Simulation summary

With DFT-r2SCAN, we obtain for Pd substituting for Rh in RhIn2 (P4/mmm) (1 in 8) a substitutional energy of 0.15 eV. With DFT-r2SCAN, we obtain for Au substituting for Ti in Ti2AlC MAX phase (P63/mmc) (1 in 16) a lattice parameter a of 3.052 Å, a unit cell dimension c of 13.78 Å, an average distance from the dopant site to its 3 nearest neighbors of 2.517 Å and a relative variation of the volume per atom of 0.246 %. Calculations on a neutral Al vacancy in MgLaCoAl2 (P4/mmm) (30-atom cell, from the pure elements) with revTPSS (remark: doubtful: it includes the strain energy of another functional's geometry) yield a ΔE_f of 2.96 eV. Calculations on the (10-11) facet of rhombohedral ordered Ga0.4Al0.6 (R-3m, No. 166) (slab thickness = 7.5 Å) with r²SCAN+SOC yield an electron work function of 4.28 eV. Calculations on HgPb3Te4 (Pm-3m) with DFT-r2SCAN yield an E_f of -0.36 eV/atom. With rMS-RPBEl, we obtain for tetragonal intermetallic ZrBi (P4/nmm, No. 129) a D(E) averaged from about 0.2 eV below to about 0.2 eV above E_F of 0.577 states/eV per atom and a Fermi-surface average of v_F of 5.140 10⁵ m/s. With DFT-r2SCAN, we obtain for the (100) facet of tetragonal CaIrFeGe2 (calcium iridium iron germanide) (I-4m2, No. 119) (slab thickness = 8.1 Å) an electron work function of 4.03 eV. Calculations on Sb substituting for Ni in 2H-BaNiO3 (P63/mmc) (1 in 12) with DFT-r2SCAN yield a lattice parameter a of 5.674 Å, a unit cell dimension c of 4.834 Å, an average distance from the dopant site to its 6 nearest neighbors of 1.980 Å and a relative variation of the volume per atom of 2.035 %. With DFT-r2SCAN, we obtain for a neutral Pd vacancy (site 1 of 2) in La8PtPd5 (I-4) (28-atom cell, from the pure elements) a ΔE_f of 1.78 eV. With DFT-HSE06, we obtain for a neutral F vacancy (site 2 of 6) in a sheet of MnAs2F12 (45-atom cell) (remark: doubtful) an ionization energy of 8.72 eV. Calculations on the (010) facet of monoclinic Ca3Zn2Si4 (calcium zinc silicide) (C2/m, No. 12) (slab thickness = 8.2 Å) with DFT (LDA) yield a computed band gap of 0.00 eV. With DFT-r2SCAN, we obtain for rhombohedral intermetallic CaCuZnAl (R3m, No. 160) an E_f of -0.28 eV/atom. With DFT-HSE06, we obtain for Ge substituting for C in Si11C (P3m1) (1 in 4) a D(E) averaged from about 0.4 eV below to about 0.4 eV above E_F of 0.056 states/eV per atom. Calculations on trigonal Mg2Ga2S2Se3 (P-3m1, No. 164) with HSE06+D3 yield a computed smallest valence-to-conduction band gap at the same k-point of 1.670 eV and a direction-averaged hole mass m_h (harmonic mean) of 0.535 m0. Calculations on Si_Ga (site 2 of 2) in tetragonal ordered Ga0.6Al0.4As (I-4m2, No. 119) (site fraction 1/9) with DFT-r2SCAN yield a lattice parameter a of 4.024 Å, a unit cell dimension c of 28.21 Å, an average distance from the dopant site to its 4 nearest neighbors of 2.401 Å and a relative variation of the volume per atom of 0.095 %. With DFT-r2SCAN, we obtain for the (11-20) surface of TaVB4 (P6/mmm) (4.6 Å film) a D(E) averaged from about 0.2 eV below to about 0.2 eV above E_F of 0.406 states/eV per atom. Calculations on a (100) thin film of intermetallic HfPt2Cu (~8 Å slab cut parallel to the {110} planes of the tetragonal parent structure) with optB88-vdW yield a D(E) averaged from about 0.2 eV below to about 0.2 eV above E_F of 0.848 states/eV per atom. Calculations on the (001) surface of CaLa4N4 (I4/m) (10.5 Å film) with DFT-PBEsol yield an electron work function of 2.17 eV. With DFT-PBEsol, we obtain for orthorhombic Ti4GeN2 (Cmcm, No. 63) a D(E) averaged from about 0.4 eV below to about 0.4 eV above E_F of 0.485 states/eV per atom. Calculations on the (100) facet of monoclinic Cu5Ge (copper germanide) (C2/m, No. 12) (slab thickness = 15.3 Å) with DFT-PBEsol yield a D(E) averaged from about 0.2 eV below to about 0.2 eV above E_F of 0.285 states/eV per atom. Calculations on orthorhombic MgCu2SnSe4 (magnesium copper tin selenide) (Pmn21, No. 31) with DFT-r2SCAN (remark: doubtful: the gap is so narrow that the bands may be inverted) yield a m_e* of 0.08 m0. With DFT-PBEsol, we obtain for Mo_Nb^{0} (site 1 of 2) in tetragonal intermetallic TaNb2MoCo12 (I4mm, No. 107) (32-atom supercell, elemental reference states) a ΔE_f of 0.61 eV. Calculations on the (11-20) facet of rhombohedral intermetallic Mg2Pd3Sn2 (R3m, No. 160) (slab thickness = 11.2 Å) with DFT-r2SCAN yield a surface energy γ of 1.01 J m-2. Calculations on orthorhombic intermetallic MnPdPt3Zn3 (Pmmm, No. 47) with DFT-r2SCAN yield an E_f of -0.64 eV/atom.